{"formula": "cubic silicon carbide", "sg": "F-43m, cubic", "case": "intrinsic stacking fault (ISF) on (111)", "xc": "r²SCAN with an RPA correction", "fault energy per unit area [mJ/m²]": 26.2}
{"formula": "cubic platinum", "sg": "Fm-3m, cubic", "case": "intrinsic stacking fault (ISF) on (111)", "xc": "RPBE on r²SCAN geometries", "fault energy per unit area [mJ/m²]": 280}
{"formula": "BAs", "sg": "F-43m", "case": "coherent twin boundary on (111), a rotation twin, with 10×10²⁰ free holes per cm³", "xc": "LDA on r²SCAN geometries", "remark": "not checked against measurements", "fault energy per unit area [mJ/m²]": -1.8}
{"formula": "the intrinsic stacking fault on (111) in a random zinc-blende Ga0.5In0.5Sb alloy", "case": "without segregation", "xc": "PBEsol on r²SCAN geometries", "remark": "the same calculation in r2SCAN missed its lab check", "stacking fault energy [mJ/m²]": 38.4}
{"formula": "intrinsic (111) stacking fault in compositionally disordered zinc-blende GaAs0.75Sb0.25", "case": "no segregation", "xc": "HSE06 on r²SCAN geometries", "remark": "the same calculation in r2SCAN missed its lab check", "stacking fault energy [mJ/m²]": 42.2}
{"formula": "cubic indium antimonide", "sg": "F-43m, cubic", "case": "hexagonal stacking band of 4 layers on (111), both interfaces combined", "xc": "r2SCAN", "remark": "not checked against measurements", "fault energy per unit area [mJ/m²]": 68.4, "unrelaxed fault energy [mJ/m²]": 69.6}
{"formula": "cubic indium phosphide", "sg": "F-43m, cubic", "case": "intrinsic stacking fault (ISF) on (111), 3% compressive strain normal to the plane, including the work done against the constant normal stress", "xc": "PBEsol on r²SCAN geometries", "remark": "not checked against measurements", "fault energy per unit area [mJ/m²]": 27.3}
{"formula": "cubic aluminum antimonide", "sg": "F-43m, cubic", "case": "intrinsic stacking fault (ISF) on (111), 10×10²⁰ h⁺/cm³ in the valence band", "xc": "HSE06 on r²SCAN geometries", "remark": "not checked against measurements; the cell has little or no gap", "fault energy per unit area [mJ/m²]": 23.0}
{"formula": "cubic boron nitride", "sg": "F-43m, cubic", "case": "(111) extrinsic stacking fault", "xc": "LDA on r²SCAN geometries", "remark": "not checked against measurements", "fault energy per unit area [mJ/m²]": 169}
{"formula": "hexagonal beryllium oxide", "sg": "P6_3mc, hexagonal", "case": "(11-20) inversion domain boundary with the IDB* structure", "xc": "r2SCAN", "remark": "not checked against measurements", "fault energy per unit area [mJ/m²]": 246}
{"formula": "cubic gallium arsenide", "sg": "F-43m, cubic", "case": "hexagonal stacking band of 4 layers on (111), both interfaces combined", "xc": "HSE06 on r²SCAN geometries", "remark": "not checked against measurements", "fault energy per unit area [mJ/m²]": 93.4}
{"formula": "hexagonal gallium nitride", "sg": "P6_3mc, hexagonal", "case": "I_1 stacking fault on (0001)", "xc": "PBEsol on r²SCAN geometries", "remark": "not checked against measurements", "fault energy per unit area [mJ/m²]": 20.4}
{"formula": "cubic zinc selenide", "sg": "F-43m, cubic", "case": "(111) extrinsic stacking fault", "xc": "r2SCAN", "remark": "not checked against measurements", "fault energy per unit area [mJ/m²]": 18.6, "unrelaxed fault energy [mJ/m²]": 19.0}
{"formula": "cubic tungsten", "sg": "Im-3m, cubic", "case": "(112) CTB, 3% compressive strain normal to the plane, including the work done against the constant normal stress", "xc": "r2SCAN", "remark": "not checked against measurements", "fault energy per unit area [mJ/m²]": 978}
{"formula": "hexagonal zinc oxide", "sg": "P6_3mc, hexagonal", "case": "I2-type BSF on (0001), ε_∥ = −2% (biaxial, in-plane, tension positive)", "xc": "r2SCAN", "remark": "not checked against measurements", "fault energy per unit area [mJ/m²]": 48.3}
{"formula": "hexagonal cadmium", "sg": "P6_3/mmc, hexagonal", "case": "(10-11) CTB, laterally displaced from the ideal structure", "xc": "RPBE on r²SCAN geometries", "remark": "not checked against measurements; the crystal is soft or unstable, so it depends on the cell's height", "fault energy per unit area [mJ/m²]": 68.1}
{"formula": "cubic ruthenium", "sg": "Fm-3m, cubic", "case": "(111) nanotwin three interplanar spacings thick, both interfaces combined", "xc": "PBEsol on r²SCAN geometries", "remark": "not checked against measurements", "fault energy per unit area [mJ/m²]": -518}
{"formula": "intrinsic (111) stacking fault in compositionally disordered zinc-blende In0.25Ga0.75P", "case": "no segregation", "xc": "PBEsol on r²SCAN geometries", "remark": "the same calculation in r2SCAN missed its lab check", "stacking fault energy [mJ/m²]": 28.1}
{"formula": "hexagonal aluminum nitride", "sg": "P6_3mc, hexagonal", "case": "(10-10) inversion domain boundary with the IDB* structure, ε_⊥ = +3% (tension positive), energies as enthalpies at the resulting constant normal stress", "xc": "PBEsol on r²SCAN geometries", "remark": "not checked against measurements", "fault energy per unit area [mJ/m²]": 209}
{"formula": "hexagonal cadmium sulfide", "sg": "P6_3mc, hexagonal", "case": "(0001) extrinsic stacking fault", "xc": "r2SCAN", "remark": "not checked against measurements", "fault energy per unit area [mJ/m²]": 18.4, "unrelaxed fault energy [mJ/m²]": 18.5}
{"formula": "cubic zinc sulfide", "sg": "F-43m, cubic", "case": "hexagonal stacking band of 4 layers on (111), both interfaces combined", "xc": "PBEsol on r²SCAN geometries", "remark": "not checked against measurements", "fault energy per unit area [mJ/m²]": 26.4}
{"formula": "intrinsic stacking fault (ISF) on (111) in random fcc Au0.917Ni0.083", "case": "no segregation", "xc": "PBEsol on r²SCAN geometries", "remark": "the same calculation in r2SCAN missed its lab check", "stacking fault energy [mJ/m²]": 49.5}
{"formula": "the intrinsic stacking fault on (111) in a random zinc-blende Al0.5In0.5As alloy", "case": "without segregation", "xc": "r2SCAN", "remark": "this method missed its lab check", "stacking fault energy [mJ/m²]": 25.0}
{"formula": "cubic RuTi", "sg": "Pm-3m, cubic", "case": "(110) antiphase boundary, rigid-body shift (1/2)[1-11]", "xc": "LDA on r²SCAN geometries", "remark": "the same calculation in r2SCAN missed its lab check", "fault energy per unit area [mJ/m²]": 1324}
{"formula": "hexagonal indium nitride", "sg": "P6_3mc, hexagonal", "case": "(10-10) inversion domain boundary with the IDB* structure, 10×10²⁰ h⁺/cm³ in the valence band", "xc": "LDA on r²SCAN geometries", "remark": "not checked against measurements", "fault energy per unit area [mJ/m²]": 227}
{"formula": "cubic Cu3Au", "sg": "Pm-3m, cubic", "case": "(111) CTB, ε_⊥ = +3% (tension positive), energies as enthalpies at the resulting constant normal stress", "xc": "PBEsol on r²SCAN geometries", "remark": "not checked against measurements", "fault energy per unit area [mJ/m²]": 25.5}
{"formula": "hexagonal cadmium selenide", "sg": "P6_3mc, hexagonal", "case": "(10-10) inversion domain boundary with the IDB* structure, laterally displaced from the ideal structure", "xc": "HSE06 on r²SCAN geometries", "remark": "not checked against measurements", "fault energy per unit area [mJ/m²]": 86.5}
{"formula": "the intrinsic stacking fault on (111) in a random zinc-blende Cd0.75Mg0.25Te alloy", "case": "without segregation", "xc": "PBEsol on r²SCAN geometries", "remark": "the same calculation in r2SCAN missed its lab check", "stacking fault energy [mJ/m²]": 7.1}
{"formula": "cubic gold", "sg": "Fm-3m, cubic", "case": "intrinsic stacking fault (ISF) on (111), in a short simulation cell", "xc": "RPBE on r²SCAN geometries", "remark": "the same calculation in r2SCAN missed its lab check on alloys", "fault energy per unit area [mJ/m²]": 24.3}
{"formula": "cubic aluminum", "sg": "Fm-3m, cubic", "case": "(111) extrinsic stacking fault", "xc": "LDA on r²SCAN geometries", "remark": "not checked against measurements", "fault energy per unit area [mJ/m²]": 126}
{"formula": "cubic silicon", "sg": "Fd-3m, cubic", "case": "intrinsic stacking fault (ISF) on (111), electron concentration 2×10²⁰ cm⁻³", "xc": "PBEsol on r²SCAN geometries", "remark": "not checked against measurements", "fault energy per unit area [mJ/m²]": 36.7}
{"formula": "cubic aluminum phosphide", "sg": "F-43m, cubic", "case": "laterally shifted antiphase boundary on (110), laterally displaced from the ideal structure", "xc": "HSE06 on r²SCAN geometries", "remark": "not checked against measurements", "fault energy per unit area [mJ/m²]": 675}